Computed values

orthorhombic Sc5Sb4Se (Immm, no. 71) / r2SCAN / density of states within about 0.2 eV of the Fermi energy 0.258 states/eV per atom
tetragonal Ti2Ag5 (I4/mmm, no. 139), -1.5% uniaxial strain along [100] / EAM (force field) / average volume per atom 17.4 Å^3/atom
Mn4CoPtNi4 (P4/m) / PBEsol (remark: not the ground state) / density of states within about 0.2 eV of the Fermi energy 0.989 states/eV per atom / spin polarization around the Fermi energy 31.09 % / largest single-site spin moment (m_max) 3.020 μ_B / element-resolved orbital moment for the most magnetic element 0.033 μ_B / Voigt–Reuss–Hill shear modulus 92.08 GPa / Young's modulus E in the Hill approximation 235.9 GPa
rhombohedral MgIn2SiO6 (R-3, no. 148), on the lattice of MgY2SiO6 / HSE06 / electron effective mass m* 0.31 m_0